First-principles data

UMg<sub>2</sub>Pt<sub>2</sub> in I4/mmm, #139; DFT-r2SCAN; volume 18.9 Å³/atom